| formula | symmetry | theory | remark | result |
|---|---|---|---|---|
| KTl2TaO4 | Cm | r²SCAN | - | m_h* (harmonic average over directions) 1.224 m0 |
| AlGa3Se2S2 | Pm | r²SCAN | - | m_h* (harmonic average over directions) 0.471 m0 |
| CaMoN2 | P63/mmc | mTASK | doubtful: the gap is so narrow that the bands may be inverted | m_h* (harmonic average over directions) 0.253 m0 |
| RbIrS2 | R-3m | vdW-DF3-opt1 | - | m_h* (harmonic average over directions) 0.802 m0 |
| LaLu4AgS8 | R3m | GGA-PBEsol | - | m_h* (harmonic average over directions) 0.888 m0; Hill shear modulus 19.01 GPa; aggregate Young's modulus Y (VRH) 52.01 GPa; C11 89.94 GPa; C12 47.93 GPa |
| Al2Ga2Sb3P | Cmm2 | TASK | - | m_h* (harmonic average over directions) 0.188 m0 |
| Fr5CuO2S | P4/mmm | r2SCAN+D3(BJ)-ATM | doubtful | m_h* (harmonic average over directions) 2.277 m0 |
| SrSnSe2 | Cm | GGA-PBEsol | doubtful: the gap is so narrow that the bands may be inverted | m_h* (harmonic average over directions) 0.125 m0 |
| SbNTe | P21/c | rVV10 | - | m_h* (harmonic average over directions) 0.238 m0 |
| Li2LaYSe4 | P2/m | LDA (VWN) | - | m_h* (harmonic average over directions) 0.802 m0 |
| IrPO4 | I41md | r²SCAN | - | m_h* (harmonic average over directions) 1.936 m0; highest Γ-point phonon frequency of the simulation cell 947.0 1/cm |
| Ra2YPO6 | Fm-3m | GGA-PBEsol | doubtful | m_h* (harmonic average over directions) 2.230 m0 |
| Mg2ZnCdSe4 | Cm | HISS | - | m_h* (harmonic average over directions) 0.476 m0; Hill shear modulus 20.29 GPa; aggregate Young's modulus Y (VRH) 54.22 GPa; highest Γ-point phonon frequency of the simulation cell 301.4 1/cm; alloy formation enthalpy from the Cm parent compounds MgCdSe2 and MgZnSe2 6.141 meV atom⁻¹; Poisson's ratio (Hill) 0.336 |
| MgSi2O5 | Cmcm | r²SCAN | - | m_h* (harmonic average over directions) 2.818 m0 |
| Sn2Ge2Se3Te | Pm | r²SCAN | - | m_h* (harmonic average over directions) 0.365 m0 |
| SnHgS2 | P3m1 | DFT-LDA | - | m_h* (harmonic average over directions) 0.661 m0 |
| Rb4Au4Se2TeS | Imm2 | vdW-DF3-opt1 | - | m_h* (harmonic average over directions) 0.734 m0 |
| CaMg2NSb | P4/mmm | MS2 | doubtful: the gap is so narrow that the bands may be inverted | m_h* (harmonic average over directions) 0.087 m0 |
| NaInS2 | R3m | r²SCAN | - | m_h* (harmonic average over directions) 0.764 m0 |
| Na5InO4 | P2/m | r²SCAN | doubtful | m_h* (harmonic average over directions) 3.559 m0 |
| FrScTe2 | P63/mmc | rVV10 | - | m_h* (harmonic average over directions) 0.350 m0 |
| ordered GeS1.5Se0.5 | Pm | OFR2 | - | m_h* (harmonic average over directions) 0.522 m0 |
| Ba3Bi2 | R-3 | mBEEF | doubtful: the gap is so narrow that the bands may be inverted | m_h* (harmonic average over directions) 0.130 m0 |
| Ag2Bi2O2SSe | P4mm | r²SCAN | - | m_h* (harmonic average over directions) 0.468 m0 |